{"compound": "amorphous Al2O3 with 7.2 OH per nm²", "system": "surface Al atom (bonded to 5 O, and to O of the adsorbate; 2.0 Å below the adsorbate-free surface's top heavy atom) beside intact adsorbed hexafluoroacetylacetone (enol), coverage 0.90 per nm²", "method": "HSE06 ΔSCF on r²SCAN+rVV10 geometries", "remark": "its lab check passed, but had no case like this; one small patch, and a learned potential made the glass; the surface is metastable, as it has a lower form", "XPS chemical shift of Al 2p3/2 from the substrate component [eV]": 0.77}